Simulation summary

[r²SCAN+rVV10] NaAgInBr6 [P312]: net magnetization = 0.11 μB per atom
[r²SCAN+rVV10] rhombohedral SnBi2Sb [R-3m, rhombohedral]: calculated VBM–CBM gap = 0.00 eV
[r2SCAN] orthorhombic HfTi2Se [Cmcm, orthorhombic]: Hf 5d electron count per atom (filled states) = 3.3, E_F-referenced center of mass of the occupied Hf 5d partial DOS = -2.07 eV, Ti 3d electron count per atom (filled states) = 3.0, E_F-referenced center of mass of the occupied Ti 3d partial DOS = -1.52 eV, Se 4p electron count per atom (filled states) = 4.4, E_F-referenced center of mass of the occupied Se 4p partial DOS = -6.22 eV
[r2SCAN] rhombohedral CaHf4S8 [R-3m, rhombohedral]: product of resistivity and electron mean free path along the least favourable axis = 130 ×10⁻¹⁶ Ω m²
[r2SCAN] hexagonal TbAuIn [P-62m, hexagonal]: CIE L* = 79, a* coordinate in CIELAB color space = 2, b* coordinate in CIELAB colour space = 7, CIELAB chroma = 7
[r2SCAN] triclinic TiTaSbO6 [P-1, triclinic]: shortest Ti–O bond length = 1.78 angstrom, shortest Ta–O bond length = 1.84 angstrom, shortest Sb–O bond length = 2.01 angstrom
[r2SCAN] Li4GaSbO6 [C2]: average Li Bader charge = 0.90 e, average Ga Bader charge = 1.96 e, average Sb Bader charge = 3.01 e, average O Bader charge = -1.43 e
[r²SCAN+rVV10] monoclinic Rb3HoSc2S6 [C2/m, monoclinic]: formation enthalpy = -2.07 eV/atom
[HSE06] Chevrel-phase SrMo6S8: calculated VBM–CBM gap = 0.27 eV
[r²SCAN+U+rVV10] α-MnC2O4·2H2O: T_MF = 16 K, Curie-Weiss temperature θ_CW = -16 K, magnon band width = 1.7 meV, maximum magnon velocity = 1.4 km/s
[r2SCAN] tetragonal LaCrAsO [P4/nmm, tetragonal] (remark: metallic, and in good metals electrons carry most of the heat): Wiedemann–Franz estimate of the electron thermal conductivity in PBEsol at 300 K = 8.1 W/m-K, Pugh's ratio B/G = 2.14, longitudinal speed of sound = 4.54 km/s, transverse wave speed c_T = 2.44 km/s, average speed of sound = 2.72 km/s, Debye temperature (Θ_D) = 304 K, minimal lattice thermal conductivity (k_min) = 0.74 W/m-K
[r²SCAN+U] PbMgNiF6 [P-31c]: electron DOS effective mass = 11 m₀, effective density of states for electrons at T = 300 K = 9.1e+20 cm^-3, energy distance to the next-lowest conduction band with the same spin orientation = 0.02 eV, effective mass of holes = 2.3 m₀, hole density-of-states effective mass = 3.5 m₀, VB effective density of states at 300 K = 1.6e+20 cm^-3